r2SCAN ΔSCF on HSE06 geometries predicts that an In atom (bonded to 5 O at 2.06 to 2.27 Å and 1 F at 2.37 Å; bonded to the added F; 2.6 Å into the amorphous InGaZnO4 from the interface) at an O vacancy with added F (charge +1; 1.9 Å into the amorphous InGaZnO4 from the interface) in a stack of amorphous InGaZnO₄ with an amorphous SiO₂ overlayer (model #2) (remark: atoms' shifts narrowly missed their lab check; one small model of the interface) has an In 3d chemical shift from the average binding energy in the bulk-like region of the amorphous InGaZnO₄ in the absence of the defect of 0.32 eV.
HSE06 ΔSCF on r2SCAN geometries gives an In atom (neighbours O at 2.10, 2.12, 2.17 and 2.32 Å; H at 1.77 Å; nearest metal In at 2.98 Å; 1.77 Å from the defect) at an O vacancy with one H 2.8 Å away (charge -1; as H on metal; the missing O was bonded to 3 In; the metals nearest to the vacant site are In at 1.4 Å, Zn at 2.0 Å, Zn at 2.4 Å, In at 2.5 Å and Zn at 3.2 Å) in amorphous In-Zn oxide (In:Zn = 2:1) (remark: not checked against measurements; a learned potential made the glass; the structure isn't a minimum in HSE06; it may ionize in a larger cell; metals trap two of the electrons, and in HSE06 such forms are almost never as stable as charge +1; without the cell's charged background, about 0.2 eV higher per unit of positive charge) an In 3d XPS binding energy shift vs. the mean over In atoms in the defect-free film of 0.05 eV.
r2SCAN ΔSCF predicts that an In atom (with a share of the trapped electrons; neighbours O at 2.25, 2.30, 2.31, 2.40 and 2.64 Å; nearest metal Zn at 3.27 Å; 2.5 Å from the defect) at an O vacancy holding one H (charge -1; as H on metal; the missing O was bonded to 1 In, 1 Ga and 1 Zn; nearest metals Zn at 2.2 Å, Ga at 2.2 Å, In at 2.5 Å, Ga at 2.8 Å and Zn at 3.1 Å) in a-In–Ga–Zn–O with cation ratio In:Ga:Zn = 1:4:1 (remark: not checked against measurements; a learned potential made the glass; it may ionize in a larger cell; metals trap two of the electrons, and in HSE06 such forms are almost never as stable as charge +1; without the cell's charged background, about 0.2 eV higher per unit of positive charge) has an In 3d XPS binding energy shift vs. the mean over In atoms in the defect-free film of -1.40 eV.
r2SCAN ΔSCF predicts that an In atom (with a share of the trapped electrons; neighbours O at 2.14, 2.20, 2.21 and 2.38 Å; nearest metal Zn at 2.81 Å; 1.89 Å from the defect) at an O vacancy with one H 2.2 Å away (charge -1; as H on metal; the missing O was bonded to 1 In and 3 Zn; the metals nearest to the vacant site are Zn at 1.6 Å, In at 1.9 Å, Zn at 2.1 Å, Zn at 2.2 Å and Zn at 3.2 Å) in non-crystalline In-Zn oxide of metal composition In:Zn = 1:3 (remark: not checked against measurements; a learned potential made the glass; the structure isn't a minimum in HSE06; it may ionize in a larger cell; metals trap two of the electrons, and in HSE06 such forms are almost never as stable as charge +1; without the cell's charged background, about 0.2 eV higher per unit of positive charge) has an In 3d XPS binding energy shift vs. the mean over In atoms in the defect-free film of -0.50 eV.
r2SCAN ΔSCF predicts that an In atom (with a share of the trapped electrons; neighbours O at 2.15, 2.24, 2.25 and 2.37 Å; nearest metal Ga at 2.76 Å; 2.87 Å from the defect) at interstitial H (charge -1; as a hydroxyl; nearest metals Zn at 2.4 Å, In at 2.6 Å, In at 2.7 Å, Ga at 2.9 Å and Zn at 2.9 Å) in a-In–Ga–Zn–O with cation ratio In:Ga:Zn = 1:1:2 (remark: not checked against measurements; a learned potential made the glass; it may ionize in a larger cell; metals trap two of the electrons, and in HSE06 such forms are almost never as stable as charge +1; includes a lasting rearrangement of the glass; without the cell's charged background, about 0.2 eV higher per unit of positive charge) has an In 3d XPS binding energy shift vs. the mean over In atoms in the defect-free film of -0.41 eV.
HSE06 ΔSCF on r2SCAN geometries gives an In atom (neighbours O at 2.06, 2.13, 2.14 and 2.32 Å; H at 1.95 Å; nearest metal In at 3.33 Å; 1.95 Å from the defect) at interstitial H (charge -1; as H on metal; nearest metals In at 2.0 Å, In at 2.1 Å, In at 2.1 Å, In at 2.4 Å and In at 4.0 Å) in non-crystalline In-Ga oxide of metal composition In:Ga = 3:1 (remark: not checked against measurements; a learned potential made the glass; usually not the lowest form at this charge; without the cell's charged background, about 0.2 eV higher per unit of positive charge) an In 3d XPS binding energy shift vs. the mean over In atoms in the defect-free film of 0.18 eV.
r2SCAN ΔSCF predicts that the indium-sulfur pair (In_Ge–S_Ge) in diamond-cubic Ge (at the measured lattice, charge +1, atom: In with 3 Ge at 2.56 Å and 1 S at 2.68 Å, part of the defect) (remark: such values missed their lab check, which had only other elements; one k-point can split like atoms by about 0.3 eV) has an In 3d core-level shift with respect to In_Ge in the -1 charge state of 1.00 eV, an initial-state term of ΔEB(In 3d) (reference: In on the Ge site, defect charge -1) of 0.87 eV and an In 3d XPS shift due to final-state effects (referenced to indium substituting for germanium in the -1 charge state) of 0.13 eV.
r2SCAN ΔSCF predicts that an In atom (with a share of the trapped electrons; neighbours O at 2.11, 2.14, 2.28, 2.29 and 2.47 Å; nearest metal Ga at 2.69 Å; 2.0 Å from the defect) at an O vacancy holding one H (charge -1; as H on metal; the missing O was bonded to 3 In and 1 Ga; nearest metals Ga at 1.7 Å, In at 2.0 Å, In at 2.4 Å, In at 2.7 Å and In at 2.9 Å) in non-crystalline In-Ga oxide of metal composition In:Ga = 1:1 (remark: not checked against measurements; a learned potential made the glass; the structure isn't a minimum in HSE06; it may ionize in a larger cell; metals trap two of the electrons, and in HSE06 such forms are almost never as stable as charge +1; without the cell's charged background, about 0.2 eV higher per unit of positive charge) has an In 3d XPS binding energy shift vs. the mean over In atoms in the defect-free film of -0.88 eV.
HSE06 ΔSCF on r2SCAN geometries predicts that a metal with a share of the trapped electrons at an O vacancy holding one H (charge -1; with two electrons trapped on metals) in a-In–Ga–Zn–O with cation ratio In:Ga:Zn = 4:2:3 (remark: not checked against measurements; a learned potential made the glass; without the cell's charged background, about 0.2 eV higher per unit of positive charge; most sites may ionize in a larger cell; some sites include a lasting rearrangement of the glass; most sites are probably less stable than at charge +1) has a mean shift in In 3d core-electron binding energy (ΔCEBE) across the 9 sites whose first coordination shell is 3 O, measured from the In average in the defect-free film of -0.46 eV, a mean shift in In 3d core-electron binding energy (ΔCEBE) across the 10 sites whose first coordination shell is 4 O, measured from the In average in the defect-free film of -0.46 eV and a mean shift in In 3d core-electron binding energy (ΔCEBE) across the 5 sites whose first coordination shell is 5 O, measured from the In average in the defect-free film of -0.61 eV.
r2SCAN ΔSCF predicts that an In atom (neighbours O at 2.05, 2.05, 2.14, 2.27 and 2.50 Å; nearest metal Ga at 3.12 Å; 2.28 Å from the defect) at an O vacancy (charge +2; the missing O was bonded to 2 In, 1 Ga and 1 Zn; nearest metals In at 2.3 Å, In at 2.6 Å, Zn at 2.7 Å, Ga at 2.7 Å and In at 3.4 Å) in a-In–Ga–Zn–O with cation ratio In:Ga:Zn = 2:3:1 (remark: not checked against measurements; a learned potential made the glass; without the cell's charged background, about 0.2 eV higher per unit of positive charge) has an In 3d XPS binding energy shift vs. the mean over In atoms in the defect-free film of 0.95 eV.
r2SCAN ΔSCF gives an In atom (neighbours O at 2.13, 2.16, 2.19, 2.25 and 2.27 Å; H at 1.92 Å; nearest metal Zn at 3.20 Å; 1.92 Å from the defect) at an O vacancy holding two H (charge +2; as one H on metal and a hydroxyl; the missing O was bonded to 3 In and 1 Zn; nearest metals In at 2.1 Å, In at 2.1 Å, Zn at 2.5 Å, In at 2.6 Å and Zn at 3.2 Å) in a-In–Ga–Zn–O with cation ratio In:Ga:Zn = 2:1:3 (remark: not checked against measurements; a learned potential made the glass; without the cell's charged background, about 0.2 eV higher per unit of positive charge) an In 3d XPS binding energy shift vs. the mean over In atoms in the defect-free film of 0.33 eV.
HSE06 ΔSCF on r2SCAN geometries gives the tellurium-vacancy pair (Te_As–V_Ga) in CuAu-I ordered InGaAs₂ (In and Ga in alternate (001) planes (the real alloy is mostly random), charge -2, atom: In with 3 As at 2.62 to 2.63 Å and 1 Te at 2.80 Å, 2.8 Å from the defect) (remark: such values missed their lab check, which had only other elements; one k-point can split like atoms by about 0.3 eV) an In 3d XPS chemical shift relative to the defect-free host of -0.25 eV.
HSE06 ΔSCF on r2SCAN geometries gives an In atom (neighbours O at 2.07, 2.08, 2.08, 2.10 and 2.63 Å; nearest metal Ga at 2.97 Å; 2.81 Å from the defect) at interstitial H (charge +1; as a hydroxyl; nearest metals Ga at 2.3 Å, Ga at 2.4 Å, In at 2.8 Å, Ga at 2.9 Å and In at 3.0 Å) in a-In–Ga–Zn–O with cation ratio In:Ga:Zn = 1:2:1 (remark: not checked against measurements; a learned potential made the glass; includes a lasting rearrangement of the glass; without the cell's charged background, about 0.2 eV higher per unit of positive charge) an In 3d XPS binding energy shift vs. the mean over In atoms in the defect-free film of 0.53 eV.
r2SCAN ΔSCF predicts that an In atom (neighbours O at 2.12, 2.15, 2.15, 2.17 and 2.19 Å; nearest metal Zn at 3.26 Å) in non-crystalline In-Zn oxide of metal composition In:Zn = 1:1 (quenched sample no. 7, free of defects) (remark: not checked against measurements; a learned potential made the glass) has an In 3d XPS binding energy shift vs. the mean over In atoms in the defect-free film of -0.16 eV.
PBEsol ΔSCF on HSE06 geometries predicts that an In atom (bonded to 6 O at 2.12 to 2.47 Å; bonded to the added O; 0.5 Å into the amorphous InGaZn4O7 from the interface) at interstitial O (charge -2; 0.3 Å into the amorphous Al2O3 from the interface) in a stack of amorphous Al₂O₃ on an amorphous InGaZn₄O₇ substrate (remark: atoms' shifts narrowly missed their lab check; one small model of the interface; includes a wider rearrangement of the stack; atoms move off their sites) has an In 3d core-level shift (CLS) referenced to the same atom in the defect-free cell of -0.23 eV, an In 3d initial-state shift referenced to the same atom without the defect of -0.26 eV and an In 3d chemical shift due to final-state effects, relative to the same atom in the defect-free system of 0.03 eV.
HSE06 ΔSCF predicts that an In atom (bonded to 5 O at 2.00 to 2.36 Å; 2.2 Å from the defect's centre; 0.2 Å into the amorphous Al2O3 from the interface) at an O vacancy (charge +2; 1.1 Å into the amorphous In3GaZn2O8 from the interface) in a stack of amorphous Al₂O₃ on an amorphous In₃GaZn₂O₈ substrate (remark: atoms' shifts narrowly missed their lab check; one small model of the interface; includes a wider rearrangement of the stack) has an In 3d core-level shift (CLS) referenced to the same atom in the defect-free cell of 0.86 eV.
LAK ΔSCF on r2SCAN geometries gives an In atom (with a share of the trapped electrons; neighbours O at 2.11, 2.21 and 2.22 Å; nearest metal Zn at 2.61 Å; 2.76 Å from the defect) at interstitial H (charge -1; as a hydroxyl; nearest metals In at 2.5 Å, In at 2.6 Å, In at 2.8 Å, In at 2.9 Å and In at 3.3 Å) in amorphous In-Zn oxide (In:Zn = 1:2) (remark: not checked against measurements; a learned potential made the glass; metals trap two of the electrons, and in HSE06 such forms are almost never as stable as charge +1; includes a lasting rearrangement of the glass; without the cell's charged background, about 0.2 eV higher per unit of positive charge) an In 3d XPS binding energy shift vs. the mean over In atoms in the defect-free film of -0.03 eV.
HSE06 ΔSCF on r2SCAN geometries gives an In atom (with a share of the trapped electrons; neighbours O at 2.11, 2.13 and 2.18 Å; nearest metal In at 2.88 Å; 3.01 Å from the defect) at interstitial H (charge -1; as a hydroxyl; nearest metals Ga at 2.6 Å, In at 2.7 Å, In at 2.8 Å, In at 3.0 Å and In at 3.4 Å) in a-In–Ga–Zn–O with cation ratio In:Ga:Zn = 3:2:1 (remark: not checked against measurements; a learned potential made the glass; it may ionize in a larger cell; metals trap two of the electrons, and in HSE06 such forms are almost never as stable as charge +1; without the cell's charged background, about 0.2 eV higher per unit of positive charge) an In 3d XPS binding energy shift vs. the mean over In atoms in the defect-free film of -0.98 eV.
LAK ΔSCF on r2SCAN geometries gives an In atom (neighbours O at 2.04, 2.14, 2.15 and 2.23 Å; H at 1.81 Å; nearest metal Zn at 3.10 Å; 1.81 Å from the defect) at an O vacancy holding one H (charge -1; as H on metal; the missing O was bonded to 3 In and 1 Ga; nearest metals In at 2.2 Å, In at 2.6 Å, Ga at 2.7 Å, In at 2.8 Å and In at 3.3 Å) in amorphous In-Ga-Zn oxide (In:Ga:Zn = 5:1:6) (remark: not checked against measurements; a learned potential made the glass; it may ionize in a larger cell; metals trap two of the electrons, and in HSE06 such forms are almost never as stable as charge +1; without the cell's charged background, about 0.2 eV higher per unit of positive charge) an In 3d XPS binding energy shift vs. the mean over In atoms in the defect-free film of -0.26 eV.
LAK ΔSCF on r2SCAN geometries predicts that a metal with a share of the trapped electrons at an O vacancy holding one H (charge -1; with two electrons trapped on metals) in amorphous In-Ga-Zn oxide (In:Ga:Zn = 1:3:2) (remark: not checked against measurements; a learned potential made the glass; without the cell's charged background, about 0.2 eV higher per unit of positive charge; some sites may ionize in a larger cell; some sites include a lasting rearrangement of the glass; most sites are probably less stable than at charge +1) has an average In 3d chemical shift at 13 indium sites from the mean indium binding energy in the defect-free film of -0.48 eV, an In 3d BE shift vs. the defect-free film's In mean (lowest of 13 In sites) of -0.95 eV, a maximum ΔEB(In 3d) over 13 In-occupied sites, referenced to the mean for In in the defect-free film of -0.16 eV, a mean shift in In 3d core-electron binding energy (ΔCEBE) across the 5 sites whose first coordination shell is 3 O, measured from the In average in the defect-free film of -0.55 eV, a mean shift in In 3d core-electron binding energy (ΔCEBE) across the 8 sites whose first coordination shell is 4 O, measured from the In average in the defect-free film of -0.44 eV and an average Zn 2p chemical shift at 11 zinc sites from the mean zinc binding energy in the defect-free film of -0.22 eV.
r2SCAN ΔSCF on HSE06 geometries gives an In atom (bonded to 4 O at 2.04 to 2.12 Å and 1 F at 2.21 Å; bonded to the added F; 0.7 Å into the amorphous HfO2 from the interface) at an O vacancy with added F (charge +1; 2.3 Å into the amorphous HfO2 from the interface) in a stack of amorphous HfO₂ on an amorphous In₂O₃ substrate (remark: atoms' shifts narrowly missed their lab check; one small model of the interface) an In 3d core-level shift (CLS) referenced to the same atom in the defect-free cell of 0.49 eV.
HSE06 ΔSCF on r2SCAN geometries gives an In atom (with a share of the trapped electrons; neighbours O at 2.12, 2.14, 2.20, 2.24 and 2.36 Å; nearest metal Ga at 3.08 Å; 2.83 Å from the defect) at interstitial H (charge -1; as a hydroxyl; nearest metals In at 2.5 Å, Ga at 2.7 Å, In at 2.8 Å, In at 2.8 Å and Ga at 2.9 Å) in non-crystalline In-Ga oxide of metal composition In:Ga = 2:1 (remark: not checked against measurements; a learned potential made the glass; it may ionize in a larger cell; metals trap two of the electrons, and in HSE06 such forms are almost never as stable as charge +1; includes a lasting rearrangement of the glass; without the cell's charged background, about 0.2 eV higher per unit of positive charge) an In 3d XPS binding energy shift vs. the mean over In atoms in the defect-free film of -0.20 eV.
r2SCAN ΔSCF gives an In atom (with a share of the trapped electrons; neighbours O at 2.12, 2.16, 2.31 and 2.39 Å; nearest metal Zn at 3.13 Å; 1.86 Å from the defect) at an O vacancy (charge 0; the missing O was bonded to 4 In; nearest metals In at 1.9 Å, In at 2.3 Å, In at 2.6 Å, In at 2.6 Å and In at 2.8 Å) in amorphous In-Ga-Zn oxide (In:Ga:Zn = 3:1:1) (remark: not checked against measurements; a learned potential made the glass; it may ionize in a larger cell) an In 3d XPS binding energy shift vs. the mean over In atoms in the defect-free film of -0.58 eV.
r2SCAN ΔSCF gives an In atom (neighbours O at 2.04, 2.09, 2.11, 2.21 and 2.38 Å; nearest metal Zn at 3.13 Å; 2.57 Å from the defect) at interstitial H (charge +1; as a hydroxyl; nearest metals In at 2.6 Å, In at 2.7 Å, In at 2.7 Å, In at 3.0 Å and In at 3.1 Å) in amorphous In-Ga-Zn oxide (In:Ga:Zn = 4:1:1) (remark: not checked against measurements; a learned potential made the glass; without the cell's charged background, about 0.2 eV higher per unit of positive charge) an In 3d XPS binding energy shift vs. the mean over In atoms in the defect-free film of 0.35 eV.